Calculated properties

- Y6BiP2Te3 in P-1, neutral H interstitial, 36-atom cell: MGGAC average DOS within approximately ±0.4 eV of the Fermi level 0.293 states/eV per atom